DFT results

Crystal & Space group & System & Functional & Remark & Result \\
\hline
ferroelectric LiTaO3 & - & point defect Mg_i & HSE06 & a lower state may be missing; a less sure level; may be too deep; the host's gap is unsure; the guest may have taken a host atom's site; this method missed its lab check & transition level above valence band (+2/+1) 5.16 eV; transition level below conduction band (+2/+1) 0.33 eV \\
gaseous AlMe2(NH3) & - & name: amminedimethylaluminium & ωB97M-V//ωB97X-D3(BJ) & - & Al 3p share of the extra electron's orbital in the relaxed anion 39 %; Al 3s share of the extra electron's orbital in the relaxed anion 26 %; H 1s share of the extra electron's orbital in the relaxed anion 10 %; C 2p share of the extra electron's orbital in the relaxed anion 4 %; share of the extra electron's orbital in the relaxed anion that lies outside the free atoms' occupied shells 16 %; root-mean-square radius of the extra electron's orbital in the relaxed anion 2.6 Å \\
the gas-phase reaction SeH(OtBu) → SeH(OH) + Me2C=CH2 & - & - & transition-state theory on r2SCAN-D4//PBE0-D3(BJ) & not checked against measurements & log10 of the high-pressure rate constant in s⁻¹ (200 °C) -6.9; log10 of the high-pressure rate constant in s⁻¹ (300 °C) -3.2; log10 of the high-pressure rate constant in s⁻¹ (400 °C) -0.7 \\
dissociative electron attachment to gas-phase GaCl(OH2) giving Ga(OH2)⁻ (a weakly bound complex of fragments) + Cl & - & - & B2GP-PLYP-D3(BJ)//ωB97X-D3(BJ) & not checked against measurements & thermochemical threshold energy at 0 K 4.47 eV \\
Y substituting for Hf paired with an O vacancy at the 180° domain wall on (010) in polar orthorhombic (Pca2₁) HfO2 & - & for a complex in the +1 charge state at (0, 0, 0) and (-0.25, -0.25, -0.25) of the nonpolar parent cell, one per 53 Å² of wall, 3-fold oxygen site, tetragonal distortion inverted, polar layers in registry, Pbca-like wall advancing as O moves through the cation plane & r2SCAN on r2SCAN+rVV10 geometries & not checked against measurements; a well on the path isn't counted; uncorrected for its images' field, which can attract the wall & highest overall climb for the wall to pass the defect (easier direction) 0.970 eV; highest overall climb for the wall to pass the defect (harder direction) 1.607 eV \\
single gas-phase pair of neutral H and Kr atoms & - & minimum-energy electronic state among those found & scalar-relativistic r2SCAN & - & highest occupied orbital energy (1.2 Å apart) -2.42 eV; highest occupied orbital energy (1.3 Å apart) -2.69 eV; highest occupied orbital energy (1.4 Å apart) -3.10 eV; highest occupied orbital energy (1.5 Å apart) -3.60 eV; highest occupied orbital energy (1.6 Å apart) -4.14 eV; highest occupied orbital energy (1.8 Å apart) -5.14 eV \\
interstitial O in amorphous InGaZnO4 (cooling rate of 3 × 10¹² K/s) & - & at a site where it rests at charge 0 as a peroxide ion, with O bonded to Ga at 2.04 Å, Zn at 2.13 Å, In at 2.27 Å, and O bonded to In at 2.16 Å, In at 2.20 Å & HSE06 (relaxed in HSE06) & a learned potential made the glass; not checked against measurements, and a related check on crystals missed; one site in one model; includes a lasting rearrangement of the glass & effective correlation energy U -1.17 eV \\
N2H4 precursor or reactant on an unpassivated cubic TaN (100) surface, distorted & - & 0.65 intact molecules per nm² & r2SCAN+rVV10 & the thin slab distorts; the surface is metastable, as it has a lower form & net Bader charge on the adsorbate 0.04 e; work function change on adsorption -0.74 eV \\
electron-induced ion-pair dissociation of gaseous SiCl(NH3) into NH3⁺ and SiCl⁻ & - & - & CCSD(T)//ωB97X-D3(BJ) & not checked against measurements & thermochemical threshold energy at 0 K 9.73 eV \\
amorphous In-Ga-Zn oxide (In:Ga:Zn = 4:2:3) & - & In atom (bonded to 5 O at 2.01 to 2.21 Å), defect-free, quenched sample 3 & LAK on r2SCAN geometries & such values missed their lab check, which had only other elements; a learned potential made the glass & quadrupole coupling C_Q of ¹¹⁵In -152 MHz \\
amorphous ternary oxide containing gallium and zinc in a mole ratio of 1 to 2 & - & O atom (bonded to 1 Ga and 2 Zn; 2.95 Å from the defect) at an O vacancy holding two H (charge +2; as one H on metal and a hydroxyl; the missing O was bonded to 2 Ga and 1 Zn; nearest metals Ga at 1.8 Å, Ga at 1.9 Å, Zn at 2.3 Å, Zn at 2.7 Å and Zn at 3.6 Å) & r2SCAN & not checked against measurements; a learned potential made the glass; without the cell's charged background, about 0.2 eV higher per unit of positive charge; with the core hole its sign may differ & initial-state O 1s binding-energy shift (relative to its element's mean in the defect-free film) -0.32 eV; initial-state O 1s binding-energy shift (relative to the same atom without the defect) 0.21 eV \\
zinc blende AlAs & #216 & point defect C_Al, net charge +1 e & r2SCAN & - & distance from C to As (the 4 nearest As) 2.12 Å; stretching force constant between C and As (the 4 nearest As) 3.9 eV/Å² \\
fluorinated wurtzite ZnO(10-10), with 11.9 F per nm² & - & ligand transfer F* + BCl3 → Cl* + BFCl2, which hands Cl to a top Zn atom (originally bonded to 4 F and 1 O), 1.34 nm² cell & ωB97M-V//r2SCAN+rVV10 & not checked against measurements; the surface is metastable, as it has a lower form & adsorption energy before reaction (negative if bound) -1.10 eV; reaction energy (from the separated reactants to the separated products) -1.14 eV; reaction energy (from the separated reactants to the adsorbed products, before desorption) -1.56 eV; desorption energy of the gaseous product 0.42 eV \\
Ni3Si & Pm-3m & C trapped at a vacancy of Ni & r2SCAN+rVV10 on rescaled r2SCAN geometries & not checked against measurements & log10 of the vacancies per host atom needed to trap half of the C (100 °C) -8.6; log10 of the vacancies per host atom needed to trap half of the C (400 °C) -5.2; log10 of the vacancies per host atom needed to trap half of the C (800 °C) -3.7 \\
gaseous FeCl2(CO)2 & - & name: dicarbonyldichloroiron & B2GP-PLYP-D3(BJ)//ωB97X-D3(BJ) & not checked against measurements; spin-contaminated & vertical electron affinity 1.34 eV; adiabatic electron affinity 2.61 eV; anion vertical detachment energy 3.21 eV \\
bcc Nb Σ5 (310)[001] symmetrical tilt grain boundary with Co impurity & - & areal solute density 1/0.86 nm⁻² & RPBE & the same calculation in r2SCAN missed its lab check; the two sides sheared, so it depends on the coverage & segregation energy from a substitutional site in bulk Nb (negative if bound) (most stable site) -0.90 eV \\
MgPd5P & #123 & monocrystalline with (111) top facet, current flow along [1-10], zero surface specularity & r2SCAN + a Boltzmann size-effect model & not checked against measurements; its bulk resistivity comes from a calculation that missed its lab check & square-wire resistivity at 295 K (5 nm wide) 55.1 μΩ cm; square-wire resistivity at 295 K (10 nm wide) 34.2 μΩ cm; square-wire resistivity at 295 K (20 nm wide) 23.2 μΩ cm \\
HfO2 & #29 & point defect C_O, charge +3, spin 1/2, on the O site with 4 Hf at a mean 2.18 Å, about C1 symmetry, nucleus: Hf with 7 O at 2.03 to 2.28 Å, 4.77 Å from the atom with the most spin & PBEsol on HSE06 geometries & the electron may be partly the host's own; the isotropic part lacks core polarization & isotropic ¹⁷⁷Hf hyperfine coupling a 14.9 MHz; axial ¹⁷⁷Hf hyperfine coupling b (A∥ = a + 2b) 0.80 MHz \\
anatase polymorph of TiO2 with 1 O-site vacancy and substitution of 2 Ti by Al per 8 formula units & - & lowest arrangement found, (001) film at 0% biaxial strain, space group P-1 & r2SCAN+rVV10 & not checked against measurements; the anatase cell is partly reconstructed & computed band gap 3.2 eV \\
free-standing (-111) slab of monoclinic (P21/c) Hf0.5Zr0.5O2 with 8 cation layers & - & Hf and Zr planes interleaved one by one, at the film's relaxed in-plane lattice constants, as-cut reference areas, both faces bare & r2SCAN+rVV10 & not checked against measurements & spacing between cation layers 1 and 2 (counted from the face with the higher vacuum level) 3.170 Å; spacing between cation layers 2 and 3 (counted from the face with the higher vacuum level) 3.162 Å; spacing between cation layers 3 and 4 (counted from the face with the higher vacuum level) 3.161 Å; spacing between cation layers 4 and 5 (counted from the face with the higher vacuum level) 3.161 Å; spacing between cation layers 5 and 6 (counted from the face with the higher vacuum level) 3.162 Å; spacing between cation layers 6 and 7 (counted from the face with the higher vacuum level) 3.164 Å \\
AlMe3 adsorbed on fluorinated anatase TiO2(101), with 5.2 terminal F and 5.2 bridging F per nm² & - & 0.86 intact molecules per nm² & r2SCAN+rVV10 & the gap nearly closes, so it's sensitive to the cell and method; at best metastable, as a reacted form is lower in r2SCAN+rVV10 & nonlocal dispersion term of the adsorption energy -0.29 eV \\
InGaZnO4 (R3m) with Hf on 25% of the In sites (3.1×10²¹ cm⁻³) & - & crystal with Ga and Zn in separate layers, periodic array of neutral dopants, at the undoped r2SCAN lattice, no spin-orbit coupling & HSE06 on r2SCAN geometries & this method missed its lab check & optical effective mass along c (undoped host with as many electrons in rigid bands) 1.05 m_e; optical effective mass perpendicular to c (undoped host with as many electrons in rigid bands) 0.532 m_e \\
gaseous TiF3Cl & - & name: chlorotrifluorotitanium & ωB97M-V without VV10//ωB97X-D3(BJ) & not checked against measurements & mean static electronic polarizability 7.10 Å³ \\
reaction Ru(EtCp)(dmpd)(g) + 14 O2(g) → Ru(s) + 14 CO2(g) + 10 H2(g) & - & dmpd: 2,4-dimethylpentadienyl & RPBE//rev-vdW-DF2 & this method missed its lab check, putting depositions too far uphill & electronic reaction energy -53.98 eV; reaction free energy with each gas at 1 bar (200 °C) -60.31 eV; reaction free energy with each gas at 1 bar (300 °C) -61.33 eV; reaction free energy with each gas at 1 bar (400 °C) -62.38 eV \\
substitutional defect O_Te in an unsupported 2H-WTe2 sheet one monolayer thick & - & - & HSE06 & - & most stable charge with Fermi level in mid gap 0.00 e; only stable charge 0.00 e \\
clean (111) surface of copper & - & reaction [C2F3O2]* + Ru(tmm)(CO)3 → [C2F3O2]Ru(tmm)(CO)2* + CO (Ru(tmm)(CO)3 = tricarbonyl(trimethylenemethane)ruthenium) at a full inhibitor layer of CF3COOH (bound by CF3COOH → C2O2F3* + ½ H2; 6.1 per nm²), 10 Pa gas pressure, 1.48 nm² cell & transition-state theory on rev-vdW-DF2//r2SCAN+rVV10 & not checked against measurements; with estimated vibrations & Arrhenius activation energy of desorption of the gaseous product (250 °C) 0.17 eV; log10 of the rate constant of desorption of the gaseous product in s⁻¹ (250 °C) 12.4 \\
Hf silicate Hf-O bond cleavage by HF (HfF3-OSi(OH)3 cluster, water as solvent) & - & extra explicit waters: 3, etchant: 1 M, path: new group binds to the metal first & PBE0-D3(BJ)/SMD//B3LYP-D4 & this method missed its lab check; includes the metal's uptake of water; the metal may hold too few waters; forms with a further bridge, which can be much lower, were left out & Gibbs energy of the reactant complex relative to the separated reactants (25 °C) -65.6 kJ/mol; Gibbs energy of the first transition state relative to the separated reactants (Hf-F forms, 25 °C) -22.7 kJ/mol; Gibbs energy of the first intermediate relative to the separated reactants (with the bond whole and a new group other than water on the metal, 25 °C) -32.2 kJ/mol; Gibbs energy of the second intermediate relative to the separated reactants (with the bond whole and a new group other than water on the metal, 25 °C) -68.1 kJ/mol; Gibbs energy of the third intermediate relative to the separated reactants (with the bond whole and a new group other than water on the metal, 25 °C) -76.8 kJ/mol; Gibbs energy of the fourth transition state relative to the separated reactants (Hf-O breaks, 25 °C) -48.7 kJ/mol \\
clean C54-TiSi2(001) surface & - & reaction Hf(NMe2)4 → C8H23HfN4* + H* (by C-H scission; Hf(NMe2)4 = tetrakis(dimethylamido)hafnium) at a full inhibitor layer of pyridine (bound by pyridine → C5H4N* + H*; 3.8 per nm²), 10 Pa gas pressure, 1.57 nm² cell & transition-state theory on rev-vdW-DF2//r2SCAN+rVV10 & not checked against measurements; the slab has a lower form; with estimated vibrations & Arrhenius activation energy of the reaction from the adsorbed state (250 °C) 2.31 eV; log10 of the rate constant of the reaction from the adsorbed state in s⁻¹ (250 °C) -14.2; log10 of the reverse rate constant in s⁻¹ (250 °C) 3.3; log10 of the reaction probability per collision (250 °C) -28.6 \\
a free-standing (001) film of 6 cation layers cut from tetragonal (P42/nmc) ZrO2 & - & indexed on a 3.6 × 3.6 × 5.2 Å cell, with 3 H2O taken up on each face per 26 Å² cell & PBEsol on r2SCAN+rVV10 geometries & the same calculation in r2SCAN+rVV10 missed its lab check; the film left that phase as it relaxed, and what it became depends on the search & energy change from the bare film (per H2O taken up, negative if favorable) -1.067 eV \\
borophosphosilicate glass with three B and two P to 14 Si (modelled as Si28B6P4O75) & - & reaction P-O + NH3 → P-NH2 + H-O of one molecule with one P-O bond, at one 1.56 Å bond picked as typical, with the attacked P bonded to 4 O, and the leaving O to 1 P and 1 Si at an angle of 151° to the bond & r2SCAN+rVV10 & barely checked against measurements; the glass is a bond-switching model; probably about 0.2 eV too low, to judge by coupled cluster on molecules; the highest of 2 saddles; the H passes by way of another atom; a higher saddle may lie on the way & transition-state energy (relative to the free gas and the empty glass) 1.53 eV; activation barrier (from the molecule's lowest state beside the bond) 1.89 eV \\
bare W(110) & - & MoF6 adsorbed on a full inhibitor layer of acetylacetone (enol) (bound by Hacac → C5H7O2* + ½ H2; 2.7 per nm²), 1.48 nm² cell & r2SCAN+rVV10 & it binds more strongly between the inhibitors; the adsorbed precursor is ionized, so this holds only at about one per cell & shortest distance from the molecule's F to an inhibitor's H 2.14 Å; height of the precursor's Mo above the undisturbed layer's top heavy atom 2.3 Å; net Bader charge of the adsorbed molecule -0.78 e \\
Al at the Σ9 (114)[1-10] symmetric tilt grain boundary in bcc Mo & - & substituting for Mo, 1.19 solute atoms per nm² & PBEsol + Landauer transport & the same calculation in r2SCAN missed its lab check on pure metals' clean boundaries; may not be converged & specific resistance added to the clean boundary's -0.013 fΩ m²; specific resistance 0.826 fΩ m²; mean electron reflection probability 51.2 %; Landauer conductance per area 0.6199 ×10¹⁵ S/m² \\